Simulation summary

CdHgS2 in C2 by HSE06+D3(BJ) (remark: doubtful: it includes the strain energy of another functional's geometry) → mixing energy relative to HgS and CdS in the P3221 structure 18.65 meV per atom